Simulation summary

| Formula | Case | Method | Remark | Infrared band strength per cell for out-of-plane polarisation [km/mol] |
|---|---|---|---|---|
| α-cristobalite SiO2(101) with 4.9 NH2 per nm² | band of the symmetric N-H stretch of weakly hydrogen-bonded NH2 bonded to Si (2 modes per cell) at the reacting site after the step N-H* + HfCl4 → N-HfCl3* + HCl, 1.6 nm² cell | r²SCAN+rVV10 | not checked against measurements; one of several forms of this termination; the product may have lower forms | 7.7 |